Within r2SCAN meta-GGA, the (110) surface of Cu2InAlS4 (I-4) is found to have a surface energy of 0.6 J/m².
SrNb2O6 (Pbcn) was studied in r2SCAN meta-GGA, where its shear modulus equals 55 GPa and its Young's modulus equals 140 GPa.
LiMgGaF6 (P42nm) was studied in r2SCAN+rVV10, where its volume equals 10 Å³ per atom.
Within r2SCAN meta-GGA, Mg2NiIrO6 (P21/c) is found to have a bulk modulus of 157 GPa.
Within DFT (PBEsol), a dilute Cr impurity in hexagonal V2N is found to have a heat of solution of Cr on V's site of 0.27 eV, a heat of solution of Cr on V's site at saturation of 0.27 eV and a change of volume by one atom of Cr on V's site of -1.3 Å³.
Zn2TeSe (P-4m2) was studied in HSE06+D3, where its calculated band gap equals 2.0 eV. In experiments on ZnSe0.5Te0.5 (alloy, F-43m), the band gap is 2.3 eV.
The (010) facet of Sc3InS (Pnma) was studied in r2SCAN meta-GGA (remark: on the Sc side of (010), next to Sc), where its barrier to splitting adsorbed NH3 in r2SCAN equals 0.52 eV, its transition-state energy for splitting NH3 in r2SCAN equals -0.458 eV and its energy of NH3's fragments side by side in r2SCAN equals -2.65 eV.
LiGaPo2 (I-42d) was studied in G0W0@r2SCAN, where its calculated band gap by G0W0 equals 1.69 eV.
Within derived from HSE06, and from the study of doping limits (r2SCAN, against HSE06's band edges), zinc-blende MgTe is found to have a span between the two doping limits of 3.13 eV.
The (110) facet of Cu5Al3 (Cmmm) was studied in r2SCAN meta-GGA, where its surface energy equals 1.6 J/m².
The (110) facet of chalcopyrite ZnSiAs2 (sites: 1) was studied in RPA, on RPBE's structures, where its adsorption energy of CO in the RPA equals -0.08 eV.
Within r2SCAN meta-GGA, Sc4ZnGa12 (Im-3m) is found to have a density of 6.11 g/cm³, a cohesive energy of 3.45 eV/atom and a states at Fermi level of 0.509 per eV per atom.